First-principles data

Compound  Symmetry  Functional  Result
Rb2MnU3O11 (rubidium manganese uranium oxide)  R-3c, #167  r2SCAN+U  mean Rb on-site force constant 55 N/m; mean Mn on-site force constant 102 N/m; mean U on-site force constant 602 N/m; mean O on-site force constant 163 N/m
La2CoAlO6 (lanthanum cobalt aluminum oxide)  R-3, #148  r2SCAN+U  mean La on-site force constant 190 N/m; mean Co on-site force constant 471 N/m; mean Al on-site force constant 290 N/m; mean O on-site force constant 199 N/m
NiScF6 (nickel scandium fluoride)  R-3, #148  r2SCAN+U  mean Ni on-site force constant 380 N/m; mean Sc on-site force constant 276 N/m; mean F on-site force constant 123 N/m
Ba2GeSe2S2  P2_1/m, #11  r2SCAN+rVV10  mean Ba on-site force constant 63 N/m; mean Ge on-site force constant 253 N/m; mean Se on-site force constant 88 N/m; mean S on-site force constant 122 N/m
Mn2AgGeTe4  I-42m, #121  r2SCAN+rVV10  mean Ag on-site force constant 50 N/m; mean Mn on-site force constant 88 N/m; mean Ge on-site force constant 116 N/m; mean Te on-site force constant 94 N/m
LiSr3TaO6 (lithium strontium tantalum oxide)  R-3c, #167  r²SCAN  mean Li on-site force constant 33 N/m; mean Sr on-site force constant 130 N/m; mean Ta on-site force constant 507 N/m; mean O on-site force constant 164 N/m
Mo4Co2C  Fd-3m  r²SCAN  mean Mo on-site force constant 214 N/m; mean Co on-site force constant 167 N/m; mean C on-site force constant 259 N/m
Pd2In intermetallic  Pnma, #62  r²SCAN  mean Pd on-site force constant 102 N/m; mean In on-site force constant 130 N/m